Computed values

Compound & Symmetry & Case & Method & Remark & Result \\
\hline
a-In-Ga-Zn-O (In:Ga:Zn = 2:2:1) containing an H_i defect & - & sample #2, 168 atoms & HSE06 (relaxed in HSE06) + transition-state theory with r2SCAN prefactors & a learned potential made the glass; the activation energy is too high, to judge by measurements & log10 D_0 (cm²/s), q = +1, 100–400 °C -1.0 \\
Ta(NH₃)I₅* → TaI₅* + NH₃* on the N-terminated ε-TaN(101̄1) surface & - & - & harmonic transition-state theory on RPBE//rev-vdW-DF2 & the path may rise further; only an estimate, as no saddle converged; a reactant or product has no intact minimum; further bonds break past the saddle & log10(k_f/s⁻¹) at 200 °C 13.0; log10(k_f/s⁻¹) at 300 °C 13.0; log10(k_f/s⁻¹) at 400 °C 13.0 \\
bare ZrN(100) following bromine adsorption, 4.8 × 10¹⁴ cm⁻² Br added & - & reaction 1/2 Br2(g) → Br(surface), A = 0.84 nm² per surface cell & rev-vdW-DF2//r2SCAN+rVV10 & not checked against measurements & ΔE_r averaged over coverage from 0 to this value -2.60 eV; interval-averaged reaction energy (coverage from 2.4/nm² to the current coverage) -2.47 eV \\
surface step Ru(acac)3* → Ru(CH₃C(O)CHC(CH₂)O)(acac)2* + H* on a slab of Ru(101̄5) carrying 4.1 preadsorbed CH₃ per nm² & - & 1.69 nm² cell, acac: acetylacetonate & RPBE//rev-vdW-DF2 & - & change in apparent activation energy relative to the clean surface, both measured from the gas phase 3.79 eV \\
a free-standing (001) film of 2 cation layers cut from antipolar orthorhombic (Pbca) ZrO2 & - & indexed on a 10.1 × 5.3 × 5.1 Å cell, bare & r2SCAN+rVV10 & not checked against measurements; the film left that phase as it relaxed, and what it became depends on the search & surface excess stress per side of the slab, parallel to the 5.26 Å cell axis (negative if compressive) 0.41 N/m; surface excess stress per side of the slab, at right angles to the 5.26 Å cell axis (negative if compressive) 1.08 N/m; abs. excess shear stress (per face, along the 5.26 Å cell axis) 0.00 N/m \\
gallium zinc oxide (amorphous, 5 Ga per 1 Zn) & - & O atom (bonded to 3 Ga; 3.15 Å from the defect) at interstitial H (charge -1; as H on metal; nearest metals Ga at 1.6 Å, Ga at 2.6 Å, Ga at 2.7 Å, Ga at 2.8 Å and Zn at 2.9 Å) & LAK on r2SCAN geometries & such values missed their lab check; a learned potential made the glass; usually not the lowest form at this charge & C_Q (e²qQ/h) of ¹⁷O 4.11 MHz \\
wurtzite ZnO with Li on 25% of the cation sites and Al on 25% of the cation sites & - & stress-free, one quasi-random Zn24Li12Al12O48 cell, uniform polarization reversal through the layered hexagonal structure & GGA-PBEsol & not checked against measurements & polarisation switching barrier 58.1 meV per formula unit; ΔE(reversed − initial), same dopant site occupancy 2.1 meV per formula unit; c-axis spontaneous polarization, half the polarization change on switching 85.7 μC/cm2 \\
α-cristobalite SiO2(101) with 2.4 OSiMe3 and 2.4 OH per nm² & - & band of the O-H stretch of OH bonded to Si (2 modes per cell) at the reacting site before the step O-H* + HfCl4 → O-HfCl3* + HCl, 1.6 nm² cell & GGA-PBEsol & such values missed their lab check in r2SCAN+rVV10; one of several forms of this termination & intensity-weighted band centre (harmonic) 3686 cm-1 \\
single-atom Cl adsorbate on free-standing puckered GeSe monolayer & - & - & rev-vdW-DF2 & such values missed their lab check & (+/-) level relative to the valence band maximum 0.00 eV; (+/-) level's depth below the conduction band minimum 1.19 eV; vacuum-aligned ε(+1/-1) -4.71 eV \\
gaseous VCpF & - & name: (cyclopentadienyl)fluorovanadium & PBE0-D3(BJ)//ωB97X-D3(BJ) & not checked against measurements & IE_v 7.41 eV; adiabatic IE 7.23 eV \\
PH₃ adsorbed on GaN(101̄0) carrying a single NH₂ on every top-layer Ga and a single H on every top-layer N & - & undissociated, 1.01 molecules/nm² & r2SCAN+rVV10 & not checked against measurements & energy of adsorption, negative when adsorption is favorable -0.27 eV \\
diamond cubic silicon & - & gold–germanium defect pair (Au_Si–Ge_Si), charge +1, spin 1, about Cs symmetry, nucleus: Si with 4 Si at 2.35 to 2.36 Å, 5.95 Å from the atom with the most spin, mean of 2 alike & PBEsol on HSE06 geometries & the ground state is unsure; the isotropic part lacks core polarization & ²⁹Si isotropic hyperfine coupling constant -9.31 MHz; b(²⁹Si) (A∥ = a + 2b) -2.25 MHz \\
Ge(OH)₃–OGe(OH)₃ + H2O (aqueous Ge–O cleavage, GeO₂ cluster model) & - & associative pathway in pure water, 6 extra explicit H2O & LC-ωPBE-D3(BJ)/SMD//B3LYP-D4 & this method missed its lab check; the change with temperature is unreliable & log10 of the pseudo-first-order Eyring rate constant per bond in s⁻¹ at 80 °C in pure water 4.8; log10 of the pseudo-first-order Eyring rate constant per bond in s⁻¹ at 160 °C in pure water 4.0 \\
O vacancy close to an interface in the HfO₂:La/SiO₂/Si(001) stack & - & 0.2 Å into the amorphous HfO2 from interface 2, the first interface of SiO2 with HfO2, total charge +2, reaction: H in the O vacancy + H on a nearby anion → the vacancy + H2 & r²SCAN & one path at one site in one model; an end point may not be fully relaxed; the path dips below its end; the products have a lower arrangement; only H's modes are counted; not checked against measurements & zero-point vibrational energy (ZPVE) correction to the forward barrier height, with H -0.239 eV; zero-point energy of the transition state minus that of the reactant state, with deuterium -0.169 eV; zero-point energy correction to the reverse barrier for hydrogen -0.119 eV; zero-point energy correction to the reverse barrier for deuterium -0.084 eV; ΔZPE of reaction for H -0.120 eV; zero-point energy correction to the reaction energy, with deuterium -0.085 eV \\
unpassivated (110) face of rutile-structured SnO₂ & - & ordered monolayer of the sulfonic acid C4H10O3S (R-SO3H → RSO3* + H*, R = butyl, H* on a surface anion) & BEEF-vdW on rev-vdW-DF2 geometries & not checked against measurements; sensitive to the slab's thickness; a small difference, which magnifies errors & incremental reaction energy per added molecule (2.33 → 3.11 nm⁻², negative if exothermic) -1.6 eV \\
anion-doped polar o-Hf₀.₅Zr₀.₅O₂ with 3.12% of the anion sites occupied by C and 3.12% of the O sites vacant as charge compensation & - & fully relaxed, single Hf₁₆Zr₁₆C₂O₆₀ SQS & DFT-LDA & not checked against measurements & average high-frequency dielectric constant ε_∞ 5.63 \\
hydroxylated anatase TiO₂(001) at a terminal OH coverage of 4.7 nm⁻² & - & surface O atom (bonded to Ti, and to Si of the adsorbate; accepting an H bond from O; 0.1 Å above the adsorbate-free surface's top heavy atom) beside the adsorbed product of the step O-H* + SiCl4 → O-SiCl3* + HCl, adsorbed at an areal density of 0.78/nm² & HSE06 ΔSCF on r2SCAN+rVV10 geometries & its lab check passed, but had no case like this; the real surface's full reconstruction is left out; the product may have lower forms & BE(O 1s) relative to E_vac of the surface prior to adsorption (single-line experimental calibration) 536.92 eV; O 1s core-level shift with respect to the substrate line 1.17 eV \\
TS1 for cleavage of the Si–N bond of Si(OH)₃–NHSiH₃ (silicon nitride cluster model) by aqueous HF & - & 6 further explicit waters, etchant at 1 mol/L, associative path; at this point: Si-F forms & B3LYP-D4/C-PCM & - & d(Si–N) for the bond to the leaving group 1.862 angstrom; magnitude of the imaginary vibrational frequency 165 cm-1; forming Si–F bond distance 2.393 angstrom; angle between the incoming and leaving groups at the reaction center 178 deg \\
gallium zinc oxide (amorphous, 1 Ga per 1 Zn) & - & O atom (bonded to 1 Ga and 2 Zn; to 2 Ga and 2 Zn without the defect; 3.39 Å from the defect) at interstitial H (charge +1; as a hydroxyl; nearest metals Ga at 2.3 Å, Zn at 2.4 Å, Zn at 2.5 Å, Ga at 2.7 Å and Ga at 2.8 Å) & r²SCAN & such values missed their lab check; a learned potential made the glass & C_Q (e²qQ/h) of ¹⁷O 4.53 MHz; electric-field-gradient (EFG) asymmetry η 0.61 \\
adsorbate-free NiAl(110) & - & ordered monolayer of the phosphonic acid C11H23O3P (R-PO(OH)2 → RPO3H* + ½ H2, R = undec-10-enyl), surface density 3.46 molecules per nm², 2 in each cell & optB88-vdW on rev-vdW-DF2 geometries & not checked against measurements; noisy by about 0.05 eV & bare-surface work function Φ_0 4.90 eV \\
4H-SiC & P63mc & Si on C's site next to Ti on Si's site, 4H polytype, charge +3, spin 1/2, on the quasi-cubic site of C and the quasi-cubic site of Si, about Cs symmetry, nucleus: Si with 4 C at 1.81 to 1.93 Å, 1 Ti at 2.29 Å and 3 Si at 2.41 to 2.45 Å, part of the defect, 2.29 Å from the atom with the most spin & DD-PBE0 on HSE06 geometries & the ground state is unsure; the isotropic part lacks core polarization & ²⁹Si isotropic hyperfine coupling constant 4.13 MHz; b(²⁹Si) (A∥ = a + 2b) -0.76 MHz \\
the reaction AlCl3* → AlCl2* + Cl* on Al/Ru-terminated RuAl(110) & - & - & harmonic transition-state theory on r2SCAN+rVV10//rev-vdW-DF2 & the same calculation in rev-vdW-DF2 missed its lab check on barriers; it probably has a faster way to split; the slab's lower magnetic state isn't used & log10(k_f/s⁻¹) at 200 °C 11.6; log10(k_f/s⁻¹) at 300 °C 11.8; log10(k_f/s⁻¹) at 400 °C 12.0; log10 of the site-normalized backward rate constant in s⁻¹ at unit coverages, 300 °C 12.0; log₁₀ of the surface reaction probability per collision from the gas phase at 300 °C 0.0 \\
Si₃H₈* → SiH₃SiHSiH₃* + H* on Br-precovered, Si-terminated TaSi₂(101̄2) (7.9 Br/nm²) & - & lateral cell area: 1.53 nm² & rev-vdW-DF2 & this method missed its lab check on clean surfaces' barriers; the surface itself rearranges; an adsorbed state may be short-lived; it may split as it lands; the layer has a lower arrangement that the search missed; the layer rearranges into a higher form than its reference, and a lower one may exist; may include a further rebuilding of the surface; only an estimate, as no saddle converged & forward barrier E_a,fwd, referenced to the adsorbed reactant 1.82 eV \\
clean Co(0001) surface & - & surface Co atom (bonded to 9 Co, and to C and O of the adsorbate; level with the adsorbate-free surface's top heavy atom; one of 2 alike) beside intact adsorbed CoCp(CO)2, adsorbed at an areal density of 1.19/nm² & PBEsol ΔSCF on r2SCAN+rVV10 geometries & its lab check passed, but had no case like this; its calibration, in a metal, may not carry over; about the mean of a spin-split line & Co 2p3/2 BE (vs. E_F, one-point calibration to experiment) 778.26 eV \\